Compound & Space group & Case & Functional & Result \\
\hline
CsTiSSe & Pmm2, no. 25 & - & r²SCAN & electronic DOS in a window of about ±0.2 eV centered on the Fermi energy 0.282 states/eV per atom; mean Fermi speed 1.161 10⁵ m/s; spin polarisation near the Fermi level 98.86 %; largest local magnetic moment (spin contribution) 0.782 μB \\
HfMn6Ga6 & P6/mmm & - & PBE & electronic DOS in a window of about ±0.4 eV centered on the Fermi energy 0.921 states/eV per atom; spin polarisation near the Fermi level 40.04 %; largest local magnetic moment (spin contribution) 1.357 μB \\
SrAl2HfO6 & R32 & at 1.5 GPa & HSE06@PBE & calculated lowest direct band-gap energy E$_{dir}$ 5.663 eV \\
In2Al2PAs3 & R3m & -2.4% biaxial strain in the (11-20) plane & r²SCAN & lattice parameter a 3.777 angstrom; length of lattice vector c 37.14 angstrom; mass density 5.717 g/cc; mean nearest-neighbour distance 2.622 angstrom; shortest P–neighbor distance in the first coordination shell 2.496 angstrom; largest P–ligand distance in the first coordination shell 2.804 angstrom \\